BaBi2O6 [#162], neutral Bi vacancy | DFT-r2SCAN | change in net magnetic moment per vacancy 1 μB
wurtzite-stannite Cu2ZnSiSe4 | DFT-r2SCAN | density 5.27 g/cm^3 | decomposition energy (negative if stable) 4 meV atom⁻¹ | cohesive energy E_c 3.49 eV per atom [lab value: density 5.22 g/cm³ (orthorhombic wurtz-stannite, observed)]